{"compound": "Ge(100)-(2×1), with one H on each dimer atom", "system": "etch step (*Ge)GeF3 + HF(g) → *GeH + GeF4(g) (HF breaking the last Ge-Ge back bond; once the site has reacted with 2 HF), 1.28 nm² cell", "method": "r2SCAN+rVV10", "remark": "its k-points omit Γ, so the gap may be too wide; may include the relief of strain in an etched pit", "highest occupied eigenvalue of the reacted slab, referenced to the vacuum level, with no gas-phase products present [eV]": -4.94, "slab LUMO energy vs. vacuum after reaction, with any gas-phase product removed [eV]": -3.44}